| compound | space group | system | method | valence band maximum below the vacuum level [eV] |
|---|---|---|---|---|
| (111)-oriented AuLiS surface | Fddd | terminated by half a layer of Au, with Li beneath, from the bulk band edges | r2SCAN meta-GGA | 5.15 |
| (001)-oriented Sc<sub>2</sub>TeS<sub>2</sub> surface | Immm | terminated by half a layer of Te, with Sc beneath, from the bulk band edges | r2SCAN+rVV10 | 6.29 |
| (10-10)-oriented TiZr<sub>2</sub>Ba<sub>3</sub>O<sub>9</sub> surface | P-3m1 | terminated by half a layer of O, with BaZrO, 2 O and BaZrO beneath, from the bulk band edges | r2SCAN meta-GGA | 6.40 |
| (100)-oriented Cu<sub>2</sub>Bi<sub>2</sub>O<sub>2</sub>TeS surface | P4mm | BiCuOTe-terminated, with BiCuOS beneath, from the bulk band edges | r2SCAN meta-GGA | 4.16 |
| (011)-oriented SnZnAsP surface | I2<sub>1</sub>2<sub>1</sub>2<sub>1</sub> | terminated by half a layer of As, with Zn beneath, from the bulk band edges | HSE06 hybrid DFT | 4.83 |
| (010)-oriented CoY<sub>3</sub>O<sub>6</sub> surface | Cmc2<sub>1</sub> | terminated by 2 O, with O and 3 Y beneath, from the bulk band edges | r2SCAN+U | 6.40 |
| (100)-oriented PdS<sub>2</sub>O<sub>8</sub> surface | C2/m | O-terminated, with S, O and 2 O beneath, from the bulk band edges | r2SCAN+rVV10 | 9.27 |
| Al3O3N | Pnma | (110) surface, ending in half a plane of Al over Al2O3N and Al, from the bulk band edges | r2SCAN meta-GGA | 5.67 |